a single Bi adatom at a B step (with a triangular microfacet) of Au(111) / transition-state theory on PBEsol with r2SCAN+rVV10's prefactor (remark: the same calculation in r2SCAN+rVV10 missed its lab check on barriers; the prefactor is assumed, and may be tenfold off) / step-edge exchange rate per path for adatom descent at 25 °C 7.5e+08 s⁻¹ / step-edge exchange rate per path for adatom descent at 100 °C 3.5e+09 s⁻¹ / step-edge exchange rate per path for adatom descent at 250 °C 2.1e+10 s⁻¹ / step-edge exchange rate per path for adatom descent at 400 °C 5.6e+10 s⁻¹
a single Co adatom at a close-packed step of Ag(100) / transition-state theory on RPBE with r2SCAN+rVV10's prefactor (remark: the same calculation in r2SCAN+rVV10 missed its lab check on barriers; the prefactor is assumed, and may be tenfold off) / step-edge exchange rate per path for adatom descent at 25 °C 1.2e+09 s⁻¹ / step-edge exchange rate per path for adatom descent at 100 °C 5.9e+09 s⁻¹ / step-edge exchange rate per path for adatom descent at 250 °C 3.7e+10 s⁻¹ / step-edge exchange rate per path for adatom descent at 400 °C 1e+11 s⁻¹